Computed values

formula; system; theory; remark; result
Ir (fcc) sigma-3 (111)[1-10] symmetric tilt grain boundary containing Si; one solute per 0.77 nm² of boundary area; r²SCAN; not checked against measurements; free-surface segregation energy, ΔE_seg^FS, relative to substitutional solute in bulk Ir, for the lowest-energy site on either fracture surface (negative = segregation favored) -0.93 eV
titanium at the coincidence-site-lattice interface between iridium (111) and titanium-terminated TiN(111); area per solute 1.02 nm², supercell with 16:13 surface cells, rotation angle 13.9°, in-plane strains in TiN of 0.8% and 0.8%; r²SCAN; "not checked against measurements; an idealized interface, with no sites tried inside the TiN; the conductor would break within itself first"; E_seg^FS, solute from a bulk substitutional site in Ir to the Ir fracture surface (negative = binding) -0.31 eV